Simulation summary

α-cristobalite SiO2(101) at a single-silanol coverage of 4.9 groups/nm², etch step (*O)2SiF2 + HCl(g) + NH3(g) → (*O)SiClF2 + *OH + NH3(g) (HCl breaking the Si-O back bond, with NH3 as the proton's relay; once the site has reacted with 1 HF), 1.63 nm² supercell by r²SCAN+rVV10 → theoretical gap of the thin slab with its surface states (before the step) 6.62 eV, theoretical gap of the thin slab with its surface states (after the step, with any gaseous product gone) 6.46 eV
tungstenite (WS2) (space group P6_3/mmc), complex formed by a N-for-S substitution and a vacant S site (N_S–Va_S), 2H stacking, cell parameters taken from experiment, defect charge -1 by r²SCAN → Bader charge of W (one atom 1.6 Å from the defect's centre) 1.37 e, Bader charge of S (mean over 2 atoms 2.6 Å from the defect's centre) -0.73 e, Bader charge of W (one atom 2.7 Å from the defect's centre, the lower in value of 2 sorts there) 1.15 e, Bader charge of W (one atom 2.7 Å from the defect's centre, the higher in value of 2 sorts there) 1.52 e, Bader charge of S (one atom 3.3 Å from the defect's centre) -0.73 e, Bader charge of S (one atom 3.4 Å from the defect's centre) -0.66 e
CsCl-type RhAl(110) with one adsorbed Rh atom per cell, 100 Å² surface cell by LAK + Boltzmann transport (remark: the same calculation in r2SCAN missed its lab check on pure metals; a wider cell would probably scatter more) → diffuseness 1 - p of electron scattering (share of drift momentum lost, 0 if specular) 0.173, added resistivity times thickness per surface of a thick film (averaged over current directions) 5.08 μΩ cm nm, added resistivity times thickness per surface of a thick film (current along [001]) 3.73 μΩ cm nm, added resistivity times thickness per surface of a thick film (current along [1-10]) 6.70 μΩ cm nm, diffuse-scattering cross-section per defect 7.4 Å², rise in resistivity times thickness over the clean surface's, scaled to one defect per nm² 2.17 μΩ cm nm
anatase TiO2 with 1 Gd for Ti and 1 Ta for Ti in 8 formula units, lowest arrangement found, stress-free, space group P1 by DD-PBE0 on r²SCAN+rVV10 geometries (remark: not checked against measurements; 4f levels left out) → theoretical band gap 3.68 eV
amorphous InGaZnO4 with a low mass density of 4.75 g cm⁻³, Ga atom (bonded to 4 O at 1.80 to 1.90 Å), defect-free, melt-quenched sample 2 by r²SCAN (remark: such values missed their lab check; a learned potential made the glass) → quadrupole coupling C_Q of ⁷¹Ga 20.0 MHz, field-gradient asymmetry η 0.69
diamond cubic Si (space group Fd-3m), Ge on Si's site next to interstitial C, charge 0, Cs symmetry, local vibrational mode: the 2nd highest of 2, mainly a stretch of Si-C by PBEsol at r²SCAN's lattice → harmonic wavenumber (64-site cell, one k-point) 894 cm-1
a single Ru adatom on Ta(110) with Al in a quarter of its top layer by RPBE (remark: the same calculation in r2SCAN+rVV10 missed its lab check on metal adatoms; the added element's arrangement is assumed) → adsorption energy from the free atom (negative if bound) -6.262 eV
SiClF on tetragonal MoSi2(112) with Si termination by rev-vdW-DF2 (remark: this method missed its lab check) → formation energy (against HF(g), SiH4(g), HCl(g) and H2(g)) -2.60 eV
gaseous Sn(NMe2), name: (dimethylamido)tin by ωB97M-V//ωB97X-D3(BJ) → Sn 5p share of the orbital emptied by vertical ionization 96 %, root-mean-square radius of the orbital emptied by vertical ionization 1.9 Å
gaseous BH2(NHMe), name: (methylamino)borane by r²SCAN-D4//ωB97X-D3(BJ) (remark: not checked against measurements) → adiabatic ionization energy 9.49 eV
LaCoSi3 (space group I4mm), r2SCAN-relaxed structure by HSE06 → mean Fermi velocity 6.80 ×10⁵ m/s
amorphous HfO2 with 6.7 OH per nm², N atom (bonded to 2 C and Hf) of intact adsorbed HfCp(NMe2)3, coverage 0.84 per nm² by r²SCAN ΔSCF on r²SCAN+rVV10 geometries (remark: its lab check passed, but had no case like this; one small patch, and a learned potential made the glass; at best metastable, as a reacted form is lower; a bond of the surface opens) → core-level N 1s binding energy (from the vacuum level of the adsorbate-free surface, calibrated to one measured line) 402.19 eV
gas-phase dissociative ionization e⁻ + SiHMeCl2 → SiHMeCl + Cl⁺ + 2 e⁻ by B2GP-PLYP-D3(BJ)//ωB97X-D3(BJ) (remark: not checked against measurements) → thermochemical threshold energy at 0 K 17.66 eV
gaseous SeBr4, name: selenium tetrabromide by ωB97M-V//ωB97X-D3(BJ) → Br 4p share of the orbital emptied by vertical ionization 88 %, Se 4s share of the orbital emptied by vertical ionization 6 %, Se 4p share of the orbital emptied by vertical ionization 4 %, root-mean-square radius of the orbital emptied by vertical ionization 2.7 Å
neutral S atom interacting with a neutral Ca atom in vacuum, lowest state found, E(AB) − E(A) − E(B) by scalar-relativistic CCSD(T) (remark: not checked against measurements) → interaction energy (1 Å apart) 82.11 eV, interaction energy (1.1 Å apart) 52.64 eV, interaction energy (1.2 Å apart) 34.74 eV, interaction energy (1.4 Å apart) 16.33 eV, interaction energy (1.5 Å apart) 10.81 eV, interaction energy (1.6 Å apart) 6.347 eV
dissociation of adsorbed CH3CH(CH3)NCHCHNC(CH3)CH3 into adsorbed CH3CH(CH3)NCHCHNC(CH2)CH3 and H on the Al/Ni-terminated NiAl(110) surface by harmonic transition-state theory on r²SCAN+rVV10//rev-vdW-DF2 (remark: the same calculation in rev-vdW-DF2 missed its lab check on barriers) → log10 of the forward rate constant in s⁻¹ (200 °C) 4.7, log10 of the forward rate constant in s⁻¹ (300 °C) 6.1, log10 of the forward rate constant in s⁻¹ (400 °C) 7.1, log10 of the backward rate constant in s⁻¹ (300 °C, per site at unit coverages) 5.5
the second intermediate in the aqueous cleavage of the Si-O bond of Si(OSiH3)2Cl-OSiH3 (a cluster model of SiO2) by water (helped by H3PO4), 3 further explicit waters, etchant at 1 mol/L, associative path; at this point: adduct by B3LYP-D4/C-PCM → Si-O distance (bond to the leaving group) 1.741 Å
5-layer stack of WSe2 in AbA CaC AcA CaC AcA stacking, site order: bottom to top, uppercase = anion by HSE06 on r²SCAN+rVV10 geometries (remark: not checked against measurements) → conduction band minimum relative to the vacuum above (at 0.53 of the way from Γ to K) -3.630 eV, share of the conduction band minimum on layer 1 from the bottom 5 %, share of the conduction band minimum on layer 2 from the bottom 21 %, share of the conduction band minimum on layer 3 from the bottom 35 %, share of the conduction band minimum on layer 4 from the bottom 29 %, share of the conduction band minimum on layer 5 from the bottom 10 %
Os2Al3 (space group I4/mmm), vacant Al site (Va_Al), 4e sublattice of Al by RPBE + dilute-defect thermodynamics (remark: not checked against measurements) → effective formation energy at low temperature (stoichiometric crystal) 2.19 eV
the gas-phase ion-pair formation e⁻ + Al(NH2) → Al⁺ + NH2⁻ + e⁻ by ωB97M-V//ωB97X-D3(BJ) (remark: not checked against measurements) → thermochemical threshold energy at 0 K 9.42 eV
shorted VN/KNbO3/VN ferroelectric capacitor (tetragonal P4mm film, all layers (001)-oriented), 17 cation planes thick, ending in NbO2, rock-salt VN strained to fit the film, abrupt single-domain model, planes counted from the interface that the polarization points away from by r²SCAN+rVV10 (remark: not checked against measurements) → out-of-plane polar cation-anion offset in cation plane 7 0.16 Å, out-of-plane polar cation-anion offset in cation plane 8 0.10 Å, out-of-plane polar cation-anion offset in cation plane 9 0.15 Å, out-of-plane polar cation-anion offset in cation plane 10 0.09 Å, out-of-plane polar cation-anion offset in cation plane 11 0.14 Å, out-of-plane polar cation-anion offset in cation plane 12 0.08 Å
gaseous GaCl2(NEt2), name: dichloro(diethylamido)gallium by ωB97M-V//ωB97X-D3(BJ) → vertical ionization energy 8.59 eV
Ge(111) with one Cl on each top Ge atom, etch step (*Ge)3GeCl + HCl(g) → (*Ge)2GeCl2 + *GeH (HCl breaking the Ge-Ge back bond), surface unit cell of 1.25 nm² by r²SCAN+rVV10 → Ge-Cl distance at the transition state (a bond that the reaction forms) 2.33 Å, Ge-H distance at the transition state (a bond that the reaction forms) 1.78 Å, Cl-H distance at the transition state (a bond that the reaction breaks) 1.51 Å, Ge-Ge distance at the transition state (a bond that the reaction breaks) 3.05 Å, lower bound on the transition state's imaginary frequency 560 cm-1
NbAl3 (space group I4/mmm), O interstitial defect (O_i), O absorbed from O2 gas into its preferred site, coordinated to 5 Al and 1 Nb by RPBE on rescaled r²SCAN geometries (remark: not checked against measurements) → solution energy (without zero-point energy) -1.08 eV, solution energy (with zero-point energy from r2SCAN) -1.07 eV